Simulation summary

- low-density a-InGaZnO₄ containing one V_O, ρ = 5.24 g cm⁻³, 168-atom supercell, sample 8: HSE06 (relaxed in HSE06) + transition-state theory with r²SCAN prefactors (remark: a learned potential made the glass; not checked against measurements) log D (base 10, D in cm²/s) for the +2 charge state at 100 °C -24.2, log D (base 10, D in cm²/s) for the +2 charge state at 200 °C -19.3, log D (base 10, D in cm²/s) for the +2 charge state at 300 °C -16.1, log D (base 10, D in cm²/s) for the +2 charge state at 400 °C -13.8